Computed values

Within PBEsol, Zn2Sn2GeO8 (C2/m, no. 12) is found to have an a of 11.10 angstrom, a b lattice parameter of 3.119 angstrom, a c-axis lattice parameter of 10.41 angstrom, a D_calc of 5.584 g cm⁻³, a mean NN distance of 1.944 angstrom and a lattice parameter β (conventional cell) of 110.1 °. A neutral Ge-site vacancy (V_Ge) in Zr3Ge3N8 (R3, no. 146) (28-atom cell, from the pure elements) was studied in PBE (remark: doubtful), where its defect formation enthalpy ΔH_f equals 6.00 eV. Within MACE-MPA-0 (machine-learned potential), a Si dopant on an Al site (Si_Al) in AlGaP2 (P-4m2, no. 115) (1 in 8) is found to have a ΔE_sub of 1.26 eV. Y2ScIn3N6 (C2, no. 5) was studied in r2SCAN, where its computed max. energy gap near E_F equals 1.794 eV and its computed HOMO-LUMO energy gap ΔE_HL equals 1.794 eV. A (0 1 0) slab of marcasite NaO2 (13.9 Å film) was studied in r2SCAN (remark: doubtful: it includes the strain energy of another functional's geometry), where its surface energy equals 0.41 J m⁻². In experiments on HgSe (F-43m), the ionisation energy is 5.8 eV (photoelectric threshold). The (110) surface of zinc-blende HgSe (F-43m) (4.4 Å film) was studied in PBE, where its ionization potential equals 5.39 eV. A (11-20) slab of YScInN3 (P3m1, no. 156) (10.1 Å film) was studied in PBE, where its EA equals 2.69 eV. Se substituting for Cl (1-fold site) in ZrCl4 (P-1) (1 in 24) was studied in MACE-MPA-0+D3(BJ) (machine-learned potential), where its ΔE_sub equals 2.57 eV. Within r²SCAN+rVV10, a 2D slab of Ge2Sb2Se5 (P-3m1, no. 164) (1 layer) is found to have an ionization potential of 5.31 eV. A (0 1 0) slab of ScAlN2 (Cm, no. 8) (15.2 Å film) was studied in r2SCAN, where its mean NN distance equals 1.913 angstrom, its slab thickness between the outermost nuclei equals 13.71 angstrom and its separation of the closest pair of atoms equals 1.802 angstrom. Neutral Li in an interstitial position (Li_i) in Sn3SiO8 (Cmmm, no. 65) (24-atom cell, from the pure elements) was studied in PET-OMat-S (machine-learned potential), where its defect formation enthalpy ΔH_f equals -1.12 eV. Within PBE, a (11-20) slab of ScTiCN (R3m, no. 160) (9.4 Å film) is found to have a mean NN distance of 2.047 angstrom, a slab thickness between the outermost nuclei of 7.842 angstrom and a separation of the closest pair of atoms of 1.973 angstrom.